DFT results

[r2SCAN+rVV10] UBaP2S8 in P4_2/mbc: average Bader volume of Ba = 26.7 Å^3, average Bader volume of U = 19.2 Å^3, average Bader volume of P = 10.1 Å^3, average Bader volume of S = 29.8 Å^3
[r2SCAN] IrSnP in P21/c: average Bader volume of Ir = 20.2 Å^3, average Bader volume of Sn = 20.0 Å^3, average Bader volume of P = 16.9 Å^3
[r2SCAN] La-Ir compound LaIr in P6_3/mmc: average Bader volume of La = 22.0 Å^3, average Bader volume of Ir = 28.2 Å^3
[r2SCAN] LaSiF7 in P2_1/c: average Bader volume of La = 17.6 Å^3, average Bader volume of Si = 2.3 Å^3, average Bader volume of F = 14.1 Å^3
[r2SCAN] Sn2InPd2RhY3 in Amm2: average Bader volume of Y = 15.6 Å^3, average Bader volume of Rh = 21.7 Å^3, average Bader volume of Pd = 26.0 Å^3, average Bader volume of In = 23.4 Å^3, average Bader volume of Sn = 24.6 Å^3
[r2SCAN] scandium ruthenium hydride ScRuH3 in Cmc2_1: average Bader volume of Sc = 9.8 Å^3, average Bader volume of Ru = 18.1 Å^3, average Bader volume of H = 5.1 Å^3
[r2SCAN] IrCuZnGa in F-43m: average Bader volume of Ir = 19.9 Å^3, average Bader volume of Cu = 11.5 Å^3, average Bader volume of Zn = 10.6 Å^3, average Bader volume of Ga = 11.4 Å^3
[r2SCAN+rVV10] copper gold indium selenide CuAuIn2Se4 in I-42m: average Bader volume of Cu = 15.2 Å^3, average Bader volume of Au = 27.2 Å^3, average Bader volume of In = 21.3 Å^3, average Bader volume of Se = 29.9 Å^3
[r2SCAN] Mn2LaGeP in I4mm: average Bader volume of La = 22.0 Å^3, average Bader volume of Mn = 13.3 Å^3, average Bader volume of Ge = 22.5 Å^3, average Bader volume of P = 22.4 Å^3
[r2SCAN] Mg6Pd2Bi in Immm: average Bader volume of Mg = 9.0 Å^3, average Bader volume of Pd = 42.7 Å^3, average Bader volume of Bi = 51.9 Å^3
[r2SCAN] AmBi2O4Br in P4/mmm: average Bader volume of Bi = 20.4 Å^3, average Bader volume of Am = 16.9 Å^3, average Bader volume of O = 13.2 Å^3, average Bader volume of Br = 33.3 Å^3
[r2SCAN] HfZr2Ni9 in P4/mmm: average Bader volume of Hf = 12.0 Å^3, average Bader volume of Zr = 12.0 Å^3, average Bader volume of Ni = 13.0 Å^3
[r2SCAN] calcium nickel phosphide CaNi4P2 in P4_2/mnm: average Bader volume of Ca = 11.3 Å^3, average Bader volume of Ni = 11.5 Å^3, average Bader volume of P = 15.8 Å^3
[r2SCAN+rVV10] La-In-Bi compound LaIn2Bi2 in Cmcm: average Bader volume of La = 24.3 Å^3, average Bader volume of In = 26.8 Å^3, average Bader volume of Bi = 34.9 Å^3
[r2SCAN] La-Mg-Sn compound LaMg3Sn2 in C2/m: average Bader volume of La = 26.9 Å^3, average Bader volume of Mg = 9.9 Å^3, average Bader volume of Sn = 49.9 Å^3
[r2SCAN] Ag-Zn-In compound Ag9Zn2In in P4/mmm: average Bader volume of Ag = 17.7 Å^3, average Bader volume of Zn = 13.9 Å^3, average Bader volume of In = 18.1 Å^3
[r2SCAN] Hg3CrO4S2 in P21/c: average Bader volume of Hg = 21.8 Å^3, average Bader volume of Cr = 7.3 Å^3, average Bader volume of O = 16.0 Å^3, average Bader volume of S = 25.0 Å^3
[r2SCAN] Cu4Sr2GeSi3 in P-4m2: average Bader volume of Sr = 17.2 Å^3, average Bader volume of Cu = 15.7 Å^3, average Bader volume of Ge = 19.4 Å^3, average Bader volume of Si = 19.6 Å^3
[r2SCAN+U+rVV10] FeKH4P4O14 in P-1: average Bader volume of K = 19.9 Å^3, average Bader volume of Fe = 7.3 Å^3, average Bader volume of H = 1.2 Å^3, average Bader volume of P = 2.8 Å^3, average Bader volume of O = 15.9 Å^3
[r2SCAN] Zr6CON2 in R3: average Bader volume of Zr = 16.1 Å^3, average Bader volume of C = 14.4 Å^3, average Bader volume of O = 10.9 Å^3, average Bader volume of N = 12.4 Å^3
[r2SCAN+rVV10] LaGaTe2 in P21/m: average Bader volume of La = 22.6 Å^3, average Bader volume of Ga = 20.2 Å^3, average Bader volume of Te = 37.3 Å^3
[r2SCAN] Rb2NaCoC6N6 in P2_1/c: average Bader volume of Rb = 28.9 Å^3, average Bader volume of Na = 8.8 Å^3, average Bader volume of Co = 7.7 Å^3, average Bader volume of C = 10.6 Å^3, average Bader volume of N = 23.8 Å^3
[r2SCAN] Pd3AuP8 in R-3: average Bader volume of Pd = 15.6 Å^3, average Bader volume of Au = 18.4 Å^3, average Bader volume of P = 16.2 Å^3
[r2SCAN] iron silicide Fe8Si in I4/mmm: average Bader volume of Fe = 11.5 Å^3, average Bader volume of Si = 13.3 Å^3